| crystal | space group | functional | result |
|---|---|---|---|
| Ca2MgSn5 | Pbam | r2SCAN | abs(CQ) for Mg 0.974 MHz; highest nuclear quadrupole resonance frequency of magnesium 0.287 MHz |
| SrCaFe2O5 | Pna21 | r2SCAN+U shifted to the HSE06 gap | index of refraction for a-polarized light (589 nm) 2.09; refractive index along the b axis at 589 nm 2.10; n (E ∥ c, λ = 589 nm) 2.13 |